{"compound": "Zn4Si3GeN8", "space_group": "P1", "system": "substitutional C on the N site (site 6 of 8), substitution level 1/16", "method": "r2SCAN meta-GGA", "net spin magnetisation per cell [μ_B]": 0.997, "maximum atom-resolved spin moment [μ_B]": 0.322}
{"compound": "Ta5Nb", "space_group": "P2/m", "method": "rSCAN", "mean density of states in a window of roughly ±0.4 eV centred on EF [states/eV per atom]": 1.241}
{"compound": "Mg", "space_group": "Fm-3m", "method": "RPBE", "mean density of states in a window of roughly ±0.4 eV centred on EF [states/eV per atom]": 0.474}
{"compound": "MoRuSi (molybdenum ruthenium silicide)", "space_group": "F-43m", "system": "(110) facet, 8.1 Å thick", "method": "DFT (PBEsol)", "work function [eV]": 4.5}